{"formula": "a-SiO2 terminated by OH at an areal density of 4.1 nm⁻²", "case": "band of the rock of CH3 bonded to N (mixed with the antisymmetric deformation of CH3 bonded to N; the highest in wavenumber of 3 such; 2 modes per cell) at the reacting site before the step O-H* + O-Hf(C5H5)(NMe2)2* → (O)2Hf(C5H5)(NMe2)* + HNMe2 (earlier: HfCp(NMe2)3 binds at O-H and loses NMe2 as HNMe2), cell area 1.5 nm²", "xc": "rev-vdW-DF2", "remark": "such values missed their lab check in r2SCAN+rVV10; one small patch, and a learned potential made the glass", "harmonic freq. (intensity-weighted avg.) [cm⁻¹]": 1236}
{"formula": "clean Si(111)-2×2 with adatoms", "case": "band of the bend of SiH bonded to four Si (2 modes per cell) at the reacting site after the step Si2H6(g) → Si2H5* + H* (at an adatom and the nearest rest atom (bare Si and bare Si)), cell area 1.5 nm²", "xc": "PBEsol", "remark": "the product may have lower forms", "harmonic freq. (intensity-weighted avg.) [cm⁻¹]": 539}